DFT (r2SCAN) gives Ag3Br4Rb (Pmn2_1, orthorhombic) a formation enthalpy of -0.80 eV per atom.
rev-vdW-DF2 gives B3F2LiO4 (P-4, tetragonal) a calculated minimum vertical gap of the isolated monolayer minus its band gap of 0.05 eV, an isolated-layer ionization energy IE (work function if metallic) of 9.06 eV, a vacuum level difference across the freestanding monolayer of 0.00 eV, a calculated bandgap difference ΔE_g (isolated layer minus bulk crystal) of 0.15 eV and a net sheet magnetisation of a free-standing layer of 0 μB per nm².
DFT (r2SCAN) predicts that K2CrCl4 (Cmce) has a mass per unit volume of 2.36 g/cm3, a formation energy with respect to competing phases of -7 meV per atom and an atomisation energy per atom of 3.39 eV per atom.
DFT (r2SCAN) predicts that Mg7Zn6 (P6/mmm, hexagonal) has a volume of 18.2 Å^3/atom.
DFT-PBE gives AlLiO4Sr2 (Cmc2_1, orthorhombic) a magnetic moment of 0.00 μB/atom.
DFT (r2SCAN) gives Sr2AlSbO6 (Fm-3m) a volume of 11.7 Å^3/atom.
DFT (r2SCAN) predicts that K2Pd3S2Se4 (C2/m, monoclinic) has a calculated VBM–CBM gap of 0.40 eV.
DFT-PBE gives EuCo2Si2 (I4/mmm) a bulk modulus B of 112 GPa.
r²SCAN+rVV10 gives H2O3V (Imm2, orthorhombic) a formation enthalpy of -1.87 eV per atom.
r²SCAN+rVV10 with independent particles and HSE06's gap, where absorption reaches 1 per μm gives Se2TlY (R-3m, rhombohedral) (gap: HSE06, wavelength: 589, thickness: 500) (remark: by direct transitions alone, 1.11 eV above the indirect gap) a threshold energy hν for an absorption coefficient of 1 per micron of 2.86 eV.
DFT (r2SCAN) predicts that AlOsU (Cmcm, orthorhombic) has a formation enthalpy of -0.40 eV per atom.
r²SCAN+U gives FeAsO4 (I-4) a magnetic moment of 0.00 μB/atom.